Task: estimate the DFT-r2SCAN result for Ga2Ag5Mg2 (C2/c).
Answer: resistivity times mean free path along worst axis 18.4 ×10⁻¹⁶ Ω m²

Q: What does r2SCAN shifted to the HSE06 gap give for NpTl3Li2F9 (P-3m1)?
A: The refractive index at 589 nm (across c) is 1.74 and the refractive index at 589 nm (along c) is 1.76.

Q: What does DFT-r2SCAN give for Nb4BBi2 (I4/m)?
A: The plasma frequency is 2.70 eV, the rms Fermi velocity is 4.16 ×10⁵ m/s, the resistivity times mean free path is 29.0 ×10⁻¹⁶ Ω m², the lowest plasma frequency is 2.51 eV, the highest plasma frequency is 3.05 eV and the resistivity times mean free path along best axis is 23.7 ×10⁻¹⁶ Ω m².

Q: What does r2SCAN+SOC give for C13H11CdNO7 (P-1)?
A: The r2SCAN gap with the coupling is 3.19 eV.

Task: estimate the DFT-r2SCAN result for BaCaPd2Ga2 (P-3m1).
Answer: electrons per atom (filled shells, Ba 5p) 6.0, band centre from the Fermi level (filled shells, Ba 5p) -13.83 eV, electrons per atom (filled shells, Pd 4d) 9.4, band centre from the Fermi level (filled shells, Pd 4d) -3.11 eV, electrons per atom (filled shells, Ga 4s) 1.5 and band centre from the Fermi level (filled shells, Ga 4s) -6.21 eV

Q: What does DFT-r2SCAN give for Rh2MgSrGe2 (P4mm)?
A: The mean interband ε2 from 800 to 2500 nm is 20.

Q: What does DFT-r2SCAN give for Au3AgLa2Si4 (P-4m2)?
A: The electrons per atom (filled shells, La 5d) is 2.3, the band centre from the Fermi level (filled shells, La 5d) is -2.85 eV, the electrons per atom (filled shells, La 4f) is 0.2, the band centre from the Fermi level (filled shells, La 4f) is -1.96 eV, the electrons per atom (filled shells, Ag 4d) is 9.7 and the band centre from the Fermi level (filled shells, Ag 4d) is -5.46 eV.

Q: What does DFT-r2SCAN give for SnAu (Fm-3m)?
A: The wavelength (dip in reflectance) is 660 nm and the reflectance (dip in reflectance) is 77 %.

Task: estimate the DFT-r2SCAN result for V12IrAl3 (Pmmm).
Answer: largest spin moment within a sphere 0.43 μB

Q: What does DFT-r2SCAN give for Sn2Al3AuLa3 (P-62m)?
A: The elastic constant (C11) is 76.2 GPa, the elastic constant (C12) is 60.3 GPa, the elastic constant (C13) is 49.9 GPa, the elastic constant (C33) is 130 GPa and the elastic constant (C44) is 58.6 GPa.

Q: What does DFT-r2SCAN give for sodium zinc phosphate (I-4)?
A: The mean Bader charge (Na) is 0.90 e, the mean Bader charge (Zn) is 1.40 e, the mean Bader charge (P) is 3.87 e and the mean Bader charge (O) is -1.54 e.

Q: What does r2SCAN+rVV10 shifted to the HSE06 gap give for AgKRbAs (Ama2)?
A: The refractive index at 589 nm (along a) is 3.48, the refractive index at 589 nm (along b) is 3.31 and the refractive index at 589 nm (along c) is 2.65.

Task: estimate the DFT-r2SCAN result for CaCoGe3 (I4mm).
Answer: reflectance (450 nm) 56 %, reflectance (550 nm) 53 %, reflectance (633 nm) 55 % and reflectance (650 nm) 55 %

Q: What does r2SCAN+rVV10 give for ordered RaSe0.5S0.5 (R-3m)?
A: The hole mass (in the ab plane) is 1.1 m_e and the hole mass (along c) is 1.1 m_e.

Q: What does DFT-r2SCAN give for α-NaAlO2 (R-3m)?
A: The electron mass (in the ab plane) is 0.43 m_e and the electron mass (along c) is 0.41 m_e.

Task: estimate the DFT-HSE06 result for PaSrNaO4 (Imma).
Answer: computed least direct gap 5.23 eV, computed band gap with spin-orbit coupling 5.03 eV and computed least direct gap with spin-orbit coupling 5.03 eV

Task: estimate the r2SCAN+rVV10 result for BiIn3Te (P2_1/m).
Answer: absorption of a small sphere in water (400 to 700 nm) 11 μm²/μm³ and absorption of a small sphere in water (700 to 1350 nm) 2.4 μm²/μm³

Q: What does DFT-r2SCAN give for LaEuPd2As2 (P-3m1)?
A: The computed band gap is 0.00 eV.

Q: What does r2SCAN+rVV10 give for ordered Cs0.5Rb0.5Po2 (P4/mmm)?
A: The reflectance (450 nm) is 69 %, the reflectance (550 nm) is 69 %, the reflectance (633 nm) is 69 % and the reflectance (650 nm) is 69 %.

Task: estimate the DFT-r2SCAN result for Y2HfNbN4 (P2/m).
Answer: colour CIELAB (L*) 80, colour CIELAB (a*) -2, colour CIELAB (b*) 38 and colour CIELAB (C*) 38

Q: What does r2SCAN+rVV10 give for C12H10HgSe2 (P21/c)?
A: The field gradient Vzz (Se) is -44.8 ×10²¹ V/m² and the field gradient's asymmetry (Se) is 0.59.

Task: estimate the DFT-r2SCAN result for PtPd4La2Ge3 (P-4m2).
Answer: absorption of a small sphere in water (400 to 700 nm) 23 μm²/μm³ and absorption of a small sphere in water (700 to 1350 nm) 6.6 μm²/μm³

Q: What does DFT-r2SCAN give for Sn3Mn (P-1)?
A: The nearest neighbours (Mn–Sn) is 2.80 Å.

Task: estimate the DFT-r2SCAN result for ZnRuNiTa (I-4m2).
Answer: unscreened plasma energy of free electrons 4.57 eV, least unscreened plasma energy over polarisations 2.01 eV, lowest plasmon 17.11 eV, sunlight absorbed by an opaque piece 43 %, daylight through a 10 nm film 15 % and width of hyperbolic range 0.00 eV

Task: estimate the DFT-r2SCAN result for Sn6CaSr2 (C2/m).
Answer: permittivity at 633 nm (ε1) -1.1 and permittivity at 633 nm (ε2) 25

Q: What does r2SCAN+U give for LTT NiPr2O4?
A: The mean electron mass is 0.65 m_e.

Q: What does DFT-HSE06 give for NaRh2P4O14 (P-1)?
A: The computed gap of one spin is 3.49 eV.

Task: estimate the r2SCAN+SOC result for PdRhV2 (P4/mmm).
Answer: magnetic anisotropy constant 0.34 MJ/m³ and magnetic anisotropy energy 0.058 meV per magnetic atom

Q: What does DFT-r2SCAN give for Sr2ZnPtO6 (P21/c)?
A: The mean Bader charge (Sr) is 1.64 e, the mean Bader charge (Zn) is 1.44 e, the mean Bader charge (Pt) is 1.92 e and the mean Bader charge (O) is -1.11 e.

Q: What does r2SCAN+rVV10 give for MnK2Se2S (P-1)?
A: The quadrupole coupling size (S) is 8.59 MHz and the highest NQR line (S) is 4.42 MHz.

Task: estimate the DFT-r2SCAN result for Pd9VSb2 (P4/mmm).
Answer: electrons per atom (filled shells, V 3d) 3.6, band centre from the Fermi level (filled shells, V 3d) -1.87 eV, electrons per atom (filled shells, Pd 4d) 9.3, band centre from the Fermi level (filled shells, Pd 4d) -3.10 eV, electrons per atom (filled shells, Sb 5s) 1.6 and band centre from the Fermi level (filled shells, Sb 5s) -10.07 eV

Task: estimate the DFT-r2SCAN result for RuTaSi (Ima2).
Answer: plasma frequency 2.02 eV, rms Fermi velocity 1.99 ×10⁵ m/s, resistivity times mean free path 25.9 ×10⁻¹⁶ Ω m², lowest plasma frequency 1.27 eV, highest plasma frequency 2.91 eV and resistivity times mean free path along best axis 12.8 ×10⁻¹⁶ Ω m²